The band of the symmetric N-C stretch of CH3 bonded to N (3 modes per cell) at the reacting site after the step O-H* + Hf(NMe2)4 → O-Hf(NMe2)3* + HNMe2 on β-Si3N4(0001) with 6.0 OH and 6.0 NH per nm² (1.5 nm² cell) was studied in rev-vdW-DF2 (remark: the product may have lower forms), where its avg. bond length (stretching bonds) equals 1.457 Å.

Within HSE06-D3(BJ)//r²SCAN+rVV10, the reaction O-H* + Si2Cl6 → O-SiCl3* + SiHCl3 (first ligand exchange; SiCl3 = trichlorosilyl) on OH-terminated amorphous SiO$_{2}$ (4.1 OH nm⁻²) (1.45 nm² cell) (remark: r2SCAN+rVV10 missed its lab check on barriers; a lower path may exist; one patch of a glass that a learned potential made) is found to have an E$_{act}$ (adsorbed reactants → TS) of 1.67 eV, a TS energy relative to isolated reactants of 0.77 eV, a reverse barrier from the adsorbed products of 2.93 eV and an overall energy barrier including desorption (largest rise from any state to a subsequent one) of 1.67 eV.

Within r²SCAN molecular dynamics, the recoil ejection of AlF from the surface of bare α-Al$_{2}$O$_{3}$(0001) treated so that O is replaced by 2 F (10.2 per nm²) (kick along the outward normal to the group AlF as a whole with ligands that it shared with its neighbours, which has 1 Al-O, 3 Al-F and 1 F-Al bonds to the surface and whose Al lies 2.74 Å below the highest atom, 1.37 nm² cell at 0 K, one trajectory after a recoil of 19.17 eV, the departing fragment being the kicked atoms with any ligands that hung on them, less any that have broken away) is found to have a sum of the atomic-sphere magnetic moments of the departing fragment at 6.04 fs of 0.00 Bohr magnetons, a sum of the atomic-sphere magnetic moments of the departing fragment at 12.22 fs of 0.00 Bohr magnetons, a sum of the atomic-sphere magnetic moments of the departing fragment at 18.79 fs of 0.00 Bohr magnetons, a sum of the atomic-sphere magnetic moments of the departing fragment at 26.94 fs of 0.00 Bohr magnetons, a sum of the atomic-sphere magnetic moments of the departing fragment at 37.43 fs of 0.00 Bohr magnetons and a sum of the atomic-sphere magnetic moments of the departing fragment at 51.76 fs of 0.00 Bohr magnetons.

Within r²SCAN molecular dynamics, the recoil ejection of Hf from the surface of monoclinic HfO$_{2}$($\bar{1}$11), starting from the bare surface, with 2 Cl put in place of O at 3.1 per nm² (kick along the outward normal to the Hf atom, which has 4 Hf-O and 2 Hf-Cl bonds to the surface and lies 2.33 Å below the highest atom, 1.31 nm² cell at 0 K, one trajectory after a recoil of 21.91 eV, the departing fragment being the kicked atoms with any ligands that hung on them, less any that have broken away) (remark: may be off, as the trajectory didn't conserve energy well) is found to have a surface-ward force on the departing fragment at 10.52 fs of 7.04 eV/Å, a surface-ward force on the departing fragment at 22.73 fs of 7.72 eV/Å, a surface-ward force on the departing fragment at 36.5 fs of 6.22 eV/Å, a surface-ward force on the departing fragment at 49.27 fs of 6.33 eV/Å, a surface-ward force on the departing fragment at 67.8 fs of 5.83 eV/Å and a surface-ward force on the departing fragment at 89.2 fs of 5.96 eV/Å.

Within LAK with a full core hole on r²SCAN geometries, an O atom (neighbours Ga at 1.88 Å (which has 4 O), Ga at 1.95 Å (5 O), In at 2.09 Å (5 O)) in indium gallium oxide (amorphous, 1 In per 1 Ga) (defect-free, quenched sample 5, 1 eV broadening, energy scale calibrated to ZnO's measured peak) (remark: such values missed their lab check; a learned potential made the glass) is found to have a photon energy at which the O K-edge absorption cross section first reaches 0.25 Mb of 532.21 eV, an E$_{centroid}$ (O K-edge XAS, 528–548 eV) of 538.84 eV, an energy of the 1st of 3 peaks in the oxygen K-edge X-ray absorption spectrum of 534.1 eV, an O K-edge XAS peak position (peak 2 of 3) of 538.3 eV and a photon energy at the 3rd of 3 O K-edge absorption maxima of 540.6 eV.

Within HSE06 on r²SCAN geometries, a Ga atom (bonded to 5 O; 3.62 Å from the defect) at an O vacancy (charge 0; the missing O was bonded to 1 In and 2 Zn; nearest metals Zn at 1.2 Å, In at 1.8 Å, Zn at 2.5 Å, Zn at 3.3 Å and Zn at 3.3 Å) in amorphous In-Ga-Zn oxide (In:Ga:Zn = 2:1:3) (remark: such values missed their lab check; a learned potential made the glass) is found to have a ⁷¹Ga quadrupole coupling constant (C_Q) of 13.6 MHz.

interstitial O near the interface of Al2SiO5 on GaN(0001) (1.3 Å into the GaN from interface 2, the N face, (000-1), of GaN against Al2SiO5, bonded to 4 Ga at charge +2, bonded to 3 Ga at charge -2) was studied in HSE06 hybrid DFT (remark: one site in one model; includes a wider rearrangement of the stack; the defect moves or rebonds away from this site; its depth differs with its charge; this method missed its lab check), where its effective U for charge state +1 equals -0.46 eV.

Within HSE06 on r²SCAN+rVV10 geometries, wurtzite Zn0.67Mg0.33O with In on 12.5% of the cation sites and compensating vacancies on 6.25% of the cation sites (stress-free, one quasi-random Zn23Mg16In6O48 cell, uniform polarization reversal through the layered hexagonal structure) (remark: not checked against measurements) is found to have a polarization switching barrier of 18.0 meV per formula unit.

Within r2SCAN meta-GGA, an O atom (bonded to 4 Zn; 3.72 Å from the defect) at an O vacancy (charge +2; the missing O was bonded to 2 Ga and 1 Zn; nearest metals Zn at 2.6 Å, Ga at 2.9 Å, Ga at 3.0 Å, Zn at 3.1 Å and Zn at 3.2 Å) in a-InGaZnO (In:Ga:Zn = 1:1:2) (remark: such values missed their lab check; a learned potential made the glass; includes a lasting rearrangement of the glass) is found to have a ¹⁷O C_Q of -2.64 MHz and a quadrupolar asymmetry parameter η$_{Q}$ of 0.31.

Within ωB97X-D3(BJ), the gas-phase transition state for MoO$_{2}$Br$_{2}$ + Si(NH$_{2}$)(OSiH$_{3}$)$_{3}$ → MoO(OSi(OSiH$_{3}$)$_{3}$)(NH$_{2}$)Br$_{2}$ (singlet path; second reactant: a molecular model of an amino group on oxide; surface modeled: silicon oxynitride) (remark: another of the model's groups binds in the highest saddle, which may lie too low) is found to have a length of the breaking Si–N bond of 1.88 Å, a Si-N Mayer bond order (breaking bond) of 0.91, a d(Mo–N) of the forming bond of 2.17 Å, a Mayer's bond order for the nascent molybdenum-nitrogen bond of 0.69, a d(Si–O) of the forming bond of 1.87 Å and a Mayer's bond order for the nascent silicon-oxygen bond of 0.67.

Within HSE06 hybrid DFT, the O-Si pair (O$_\text{As}$–Si$_\text{As}$) in GaAs (gallium arsenide) (charge -1, spin 1/2, about C1 symmetry, nucleus: As with 4 Ga at 2.44 to 2.47 Å, 2.47 Å from the atom with the most spin) (remark: this charge is never the stable one; the isotropic part lacks core polarization; in a test radical the isotropic part was over 25% off the all-electron value) is found to have a Fermi contact hyperfine constant of ⁷⁵As of 105 MHz and a ⁷⁵As anisotropic hyperfine constant b (A∥ = a + 2b) of 14.8 MHz.

Within rev-vdW-DF2, SiF$_{3}$CH$_{3}$ on Pt(111) (remark: this method missed its lab check on binding energies) is found to have a Gibbs free energy change on adsorption (harmonic) at 200 °C and 10 Pa of 0.82 eV, a Gibbs free energy change on adsorption (harmonic) at 300 °C and 10 Pa of 1.04 eV and a Gibbs free energy change on adsorption (harmonic) at 400 °C and 10 Pa of 1.26 eV.

Within ωB97M-V/C-PCM//B3LYP-D4, the aqueous cleavage of the Si-O bond of Si(OH)F2-OSiH3 (a cluster model of SiO2) by HF (1 further explicit water, etchant at 1 mol/L, associative path) (remark: this method missed its lab check; a structure keeps a stray imaginary mode) is found to have a ΔG(isolated reactants → Si–O cleavage TS4) at 25 °C of 29.6 kJ mol⁻¹.

a 3-atom Zn cluster on monolayer MoSe2 (lowest form found, unreacted with the surface) was studied in DFT (PBEsol) (remark: the same calculation in r2SCAN+rVV10 missed its lab check), where its per-atom dissociation energy of the supported cluster into isolated adatoms equals 0.28 eV, its E_(N−1) + E$_{1}$ − E$_{N}$ (adsorbed clusters and isolated adatom) equals 0.58 eV, its E/atom above the bulk metal equals 1.12 eV and its per-atom atomisation energy of the adsorbed cluster into gas-phase atoms, leaving the clean slab equals 0.46 eV.

the reaction Ni(CH2CHCH2)(Cp)* → Ni(Cp)* + CH2CHCH2* on Al/Ni-terminated NiAl(110) precovered with 10.7 H per nm² (0.94 nm² cell) was studied in optB88-vdW//rev-vdW-DF2 (remark: the same calculation in rev-vdW-DF2 missed its lab check on clean surfaces' barriers; DFT didn't follow the whole path; the clean surface's value is doubtful), where its E$_{TS}$(covered) − E$_{TS}$(clean), both relative to the gas phase equals -0.49 eV.

Within r²SCAN+rVV10, one HF molecule in amorphous phase of GeS$_{2}$ (at one cell's lowest site, centred 3.04 Å from the nearest atom of the undisturbed glass, closest contacts H to S 2.14 Å and H to Ge 3.05 Å) (remark: not checked against measurements; a learned potential made the glass) is found to have an insertion energy (from the gas phase, negative when bound) of -0.46 eV and a zero-point energy correction to the solution energy of 0.05 eV.

gaseous Nb(SiMe3)Cl4 (name: tetrachloro(trimethylsilyl)niobium) was studied in binary-encounter-Bethe (BEB) theory on Hartree-Fock orbitals with an ωB97M-V threshold (remark: not checked against measurements), where its electron-impact ionization rate constant (Maxwellian EEDF, T$_{e}$ = 2 eV) equals 5.1e-16 m³/s, its electron-impact ionization rate constant (Maxwellian EEDF, T$_{e}$ = 3 eV) equals 4.5e-15 m³/s, its electron-impact ionization rate constant (Maxwellian EEDF, T$_{e}$ = 5 eV) equals 3.3e-14 m³/s and its electron-impact ionization rate constant (Maxwellian EEDF, T$_{e}$ = 10 eV) equals 1.8e-13 m³/s.

Within r²SCAN on HSE06 geometries, a substitutional Hg impurity at the Ge site (Hg$_\text{Ge}$) in rutile germanium dioxide (charge +1, spin 1/2, about D2h symmetry, nucleus: Ge with 6 O at 1.86 to 1.94 Å, 3.49 Å from the atom with the most spin, mean of 4 alike) is found to have a ⁷³Ge NQCC (eQV_zz/h) of 17.0 MHz and a Voronoi spin population of the atom of 0.000 electrons.

a freestanding (111)-oriented ZrO$_{2}$ thin film 6 cation layers thick, cut from the ferroelectric orthorhombic Pca2_1 phase (polar axis c, 1×2 cell, with 2 × (OH⁻ added on the positive face and H⁺ added on the negative face), doped with 1 Si for Zr per 92 Å² cell, dopants in the outermost cation layer at the polarization's positive face) was studied in r²SCAN on r²SCAN+rVV10 geometries (remark: not checked against measurements; includes a lasting rearrangement of the host; sensitive to the arrangement of H), where its vacuum-level step change ΔΔE_vac (doped minus undoped, positive minus negative side of the polarisation) equals -0.19 eV.

The Cu-Li pair (Cu$_\text{Zn}$–Li$_\text{Zn}$) in ZnO (zinc oxide) (charge 0, spin 1, about Cs symmetry, nucleus: Zn with 4 O at 1.95 to 2.04 Å, 3.23 Å from the atom with the most spin, mean of 2 alike) was studied in r²SCAN on HSE06 geometries (remark: the isotropic part lacks core polarization), where its ⁶⁷Zn Fermi contact parameter a equals -4.21 MHz and its ⁶⁷Zn dipolar hyperfine coupling T (A∥ = a$_{iso}$ + 2T) equals -0.68 MHz.

Within harmonic transition-state theory on r²SCAN+rVV10//rev-vdW-DF2, the reaction CHCHCCH* → CHCCH* + CH* on Mo/Si-terminated tetragonal MoSi2(110) (remark: the same calculation in rev-vdW-DF2 missed its lab check on barriers) is found to have a log10(k$_{f}$/s⁻¹) at 200 °C of -2.0, a log10(k$_{f}$/s⁻¹) at 300 °C of 0.7, a log10(k$_{f}$/s⁻¹) at 400 °C of 2.7 and a log10 of the reverse rate coefficient in s⁻¹ per surface site at 300 °C, for unit coverages of the reacting species of -4.7.

Within r²SCAN ΔSCF on r²SCAN+rVV10 geometries, a surface Ni atom (bonded to 4 Si, and to Cl of the adsorbate; 0.1 Å above the adsorbate-free surface's top heavy atom) beside intact adsorbed SiCl2 on bare NiSi(010), in the setting Pnma, whose b is the shortest axis (coverage 0.89 per nm²) (remark: its lab check passed, but had no case like this; the thin slab distorts; the surface is metastable, as it has a lower form; its calibration, in a metal, may not carry over; at best metastable, as a reacted form is lower) is found to have a Ni 2p3/2 core-level binding energy (CLBE, Fermi-level reference, aligned to one measured peak) of 852.83 eV.

Within HSE06 hybrid DFT, the S-Zr pair (S$_\text{N}$–Zr$_\text{Al}$) in AlN (aluminum nitride) (charge -1, spin 1/2, about C1 symmetry, nucleus: Al with 3 N at 1.85 to 1.87 Å and 1 S at 2.18 Å, 3.77 Å from the atom with the most spin) (remark: the ground state is unsure; the isotropic part lacks core polarization) is found to have a ²⁷Al Fermi contact coupling A$_{iso}$ of 20.7 MHz and a ²⁷Al anisotropic hyperfine constant b (A∥ = a + 2b) of 1.97 MHz.

A N-on-B antisite (N$_\text{B}$) in hexagonal boron nitride (at the measured lattice, charge -1, spin 1/2, about Cs symmetry, nucleus: B with 3 N at 1.43 to 1.44 Å, 2.43 Å from the atom with the most spin, mean of 2 alike) was studied in HSE06 hybrid DFT (remark: a lower, rearranged state exists; in a test radical the isotropic part was over 25% off the all-electron value), where its a$_{iso}$(¹¹B) equals 15.4 MHz and its dipolar hyperfine coupling T of ¹¹B (A∥ = a$_{iso}$ + 2T) equals 2.09 MHz.

Vacancy-mediated Sb diffusion in ZrB$_{2}$ (zirconium diboride) in P6/mmm, hexagonal (on Zr's site, paired with a vacancy of Zr) was studied in r2SCAN meta-GGA (remark: this method missed its lab check; may not be converged with the cell's size; an upper bound), where its diffusion activation energy at constant vacancy concentration equals 4.12 eV.

Within RPBE//rev-vdW-DF2, the reaction Rh(CH2CHCH2)(CO)2* → Rh(CH2CHCH2)(CO)* + CO* on Si-terminated MnP-type RhSi(011) (axes b < a < c) precovered with 3.8 N(CH3)2 per nm² (1.58 nm² cell) is found to have a transition-state energy referenced to the vapour-phase reactant of 1.72 eV.

Within r²SCAN+rVV10, the reaction O-H* + Ta(NtBu)(NEt2)3 → O-Ta(NtBu)(NEt2)2* + HNEt2 (first ligand exchange) on hydroxylated monoclinic ZrO$_{2}$($\bar{1}$11) with 4.5 bridging OH/nm² (1.33 nm² cell) is found to have a q$_{Bader}$ of the reacting H atom at the TS of 0.58 e, a q$_{Bader}$ of the reacting Ta atom at the TS of 2.59 e and a q$_{Bader}$ of the reacting N atom at the TS of -1.24 e.

Within r²SCAN with a full core hole, an O atom (neighbours Zn at 1.92 Å (which has 4 O), Zn at 2.06 Å (4 O), In at 2.13 Å (5 O), In at 2.37 Å (6 O); 2.03 Å from the defect) at an O vacancy (charge +2; the missing O was bonded to 1 In and 3 Zn; nearest metals Zn at 2.2 Å, In at 2.2 Å, Zn at 2.3 Å, Zn at 2.3 Å and In at 2.8 Å) in a-InGaZnO (In:Ga:Zn = 5:1:3) (1 eV broadening, energy scale calibrated to ZnO's measured peak) (remark: such values missed their lab check; a learned potential made the glass) is found to have a photon energy at which the O K-edge absorption cross section first reaches 0.25 Mb of 531.66 eV, an E$_{centroid}$ (O K-edge XAS, 528–548 eV) of 538.18 eV, an energy of the 1st of 3 peaks in the oxygen K-edge X-ray absorption spectrum of 533.7 eV, an O K-edge XAS peak position (peak 2 of 3) of 536.7 eV and a photon energy at the 3rd of 3 O K-edge absorption maxima of 543.3 eV.

Within detailed balance with unit sticking on optB88-vdW//rev-vdW-DF2, CH$_{2}$CHCHCH$_{2}$ adspecies on the Al termination of Ni$_{2}$Al$_{3}$(10$\bar{1}$1) (remark: the same calculation in rev-vdW-DF2 missed its lab check on binding energies) is found to have a lg(k$_{des}$/s⁻¹) at T = 200 °C of -9.1, a lg(k$_{des}$/s⁻¹) at T = 300 °C of -4.4 and a lg(k$_{des}$/s⁻¹) at T = 400 °C of -1.1.

an extra Au atom in amorphous Ta40W35Si25 (relaxed from the largest voids, mean over sites) was studied in r2SCAN meta-GGA (remark: not checked against measurements; a learned potential made the glass; the glass settled further at some sites), where its E$_{sol}$ (ref. bulk Au) equals 1.24 eV.

Within RPBE//rev-vdW-DF2, the elementary step CH$_{3}$OH* + F* ⟶ CH$_{3}$O* + HF* on F-precovered Ru(0001) at 11.8 F per nm² (1.02 nm² cell) (remark: not checked against measurements; an adsorbed state may be short-lived) is found to have a reaction energy with each species adsorbed separately of 0.07 eV.

in-plane diffusion of H in the Σ3 (112)/[1$\bar{1}$0] symmetric tilt GB of BCC W was studied in r2SCAN meta-GGA (remark: this method missed its lab check), where its segregation energy relative to the most stable site in bulk W (negative = favourable) equals -0.65 eV.